Simulation summary

compound & system & functional & remark & result \\
\hline
freestanding (211)-oriented antipolar Pbca ZrO2 thin film with a thickness of 5 cation layers & indexed with a = 10.1 Å, b = 5.3 Å, c = 5.1 Å, slab cell relaxed in plane, per-area values normalized to the as-cut area, no adsorbates & r2SCAN+rVV10 & not checked against measurements & out-of-plane distance between metal-ion layers 1 and 2, numbered from each free surface and averaged over the two 3.002 Å; out-of-plane distance between metal-ion layers 2 and 3, numbered from each free surface and averaged over the two 2.996 Å \\
M-phase (P21/c) HfO2 (-111) film with 8 layers of metal ions and vacuum on both sides & before adsorption & r2SCAN+rVV10 & not checked against measurements & out-of-plane distance between metal-ion layers 1 and 2, numbered from each free surface and averaged over the two 3.150 Å; out-of-plane distance between metal-ion layers 2 and 3, numbered from each free surface and averaged over the two 3.138 Å; out-of-plane distance between metal-ion layers 3 and 4, numbered from each free surface and averaged over the two 3.137 Å; out-of-plane distance between metal-ion layers 4 and 5, numbered from each free surface and averaged over the two 3.136 Å \\
a free-standing (001) film of 6 cation layers cut from monoclinic (P21/c) Hf0.5Zr0.5O2 & Hf and Zr in alternate planes, with 2 NH3 taken up on each face per 27 Å² cell & r2SCAN+rVV10 & not checked against measurements; sensitive to the arrangement of H & cation layer 1–2 spacing (numbering from the higher-E_vac side) 2.617 Å; cation layer 2–3 spacing (numbering from the higher-E_vac side) 2.600 Å; cation layer 3–4 spacing (numbering from the higher-E_vac side) 2.604 Å; cation layer 4–5 spacing (numbering from the higher-E_vac side) 2.600 Å; cation layer 5–6 spacing (numbering from the higher-E_vac side) 2.615 Å \\